Formula  Symmetry  Case  Theory  Remark  Total magnetic moment per cell [μB]  Largest atomic spin magnetic moment [μB]
InN  F-43m  Li substituting for In, 1 in 27  DFT (LDA)  doubtful  0.232  0.037
NaBS2  R-3c, no. 167  sodium-site lead, 8.33% Pb  DFT-r2SCAN  -  1  0.106